[r2SCAN+D4] Y3Fe5O12 (space group Ia-3d): v_L = 7.17 km s⁻¹, S-wave velocity V_S = 3.81 km s⁻¹, characteristic Debye temperature Θ = 558 K; vs observed: longitudinal speed of sound 7.2 km/s (garnet), transverse speed of sound 3.886 km/s (garnet, 293 K, Hill average of single-crystal elastic constants, ultrasonic pulse), Debye temperature 562 K (garnet, from elastic constants)